DFT results

formula, symmetry, case, functional, remark, principal ¹⁷O hyperfine value (smallest in size) [MHz], principal ¹⁷O hyperfine value (middle in size) [MHz], principal ¹⁷O hyperfine value (largest in size) [MHz], core-polarization part of the isotropic ¹⁷O hyperfine coupling [MHz]
alpha-Al₂O₃, -, "Pt replacing Al, charge -1, spin 1, about C3 symmetry, nucleus: O with 3 Al at 1.81 to 1.95 Å and 1 Pt at 2.22 Å, 2.22 Å from the atom with the most spin, mean of 3 alike", HSE06, -, -30.5, -30.6, -58.3, 6.87
monoclinic HfO2, P21/c, "Br on O's site, charge +2, spin 1/2, on the O site with 3 Hf at a mean 2.08 Å, about C1 symmetry, nucleus: O with 3 Hf at 2.08 to 2.14 Å, 5.29 Å from the atom with the most spin", HSE06, this charge is never the stable one, -1.46, -1.50, -13.0, 3.14